Calculated properties

| Formula | System | Theory | Remark | C 1s binding energy (referenced to the vacuum level of the adsorbate-free surface, calibrated to one measured line) [eV] |
|---|---|---|---|---|
| clean InP(110) | C atom (in C3H9Si; bonded to 3 H and Si; one of 3 alike) of the adsorbed product of the step SiMe3(NMe2) → SiMe3* + NMe2*, coverage 0.68 per nm² | HSE06 ΔSCF on r²SCAN+rVV10 geometries | its lab check passed, but had no case like this; the product may have lower forms | 288.85 |